CsEuS₂ (space group R3̄m) was studied in SCAN+rVV10, where its density of states within about 0.2 eV of the Fermi energy equals 0.671 states/eV per atom, its average Fermi velocity equals 1.502 10⁵ m/s, its spin polarization around the Fermi energy equals 99.99 % and its max. atomic spin moment ms equals 6.259 μ_B.
IrNbTiV (110) (space group F4̄3m) (6.5 Å thick layer) was studied in r2SCAN+SOC, where its density of states within about 0.2 eV of the Fermi energy equals 1.005 states/eV per atom.
Within DFT-PBEsol, Co₂FeNi₂ (space group R3̄m) is found to have a density of states within about 0.2 eV of the Fermi energy of 0.892 states/eV per atom, a spin polarization around the Fermi energy of -56.03 %, a Hill-averaged shear modulus GH of 108.8 GPa, an E_Hill of 280.7 GPa, a second-order elastic constant C11 of 395.4 GPa and a second-order elastic constant C12 of 145.7 GPa.
AgAu₂CaZn₂ (101̄0) (space group P3̄m1) (7.7 Å thick layer) was studied in DFT-PBEsol (remark: doubtful), where its density of states within about 0.2 eV of the Fermi energy equals 0.302 states/eV per atom.